unpassivated silicon (100) in the p(2×2) tilted-dimer structure, surface Si atom (bonded to 2 Si, and to P of the adsorbate; 0.4 Å below the adsorbate-free surface's top heavy atom) beside reacted PCl3 (split into P (on Si) and 3 × Cl (on Si)), coverage 0.85 × 10¹⁴ cm⁻² / r2SCAN+rVV10 (remark: other products may be lower) / minimum Si–Si bond length: 2.30 Å / longest Si–Si bond length: 2.35 Å / interatomic distance of the Si-P bond (substrate to adsorbate): 2.13 Å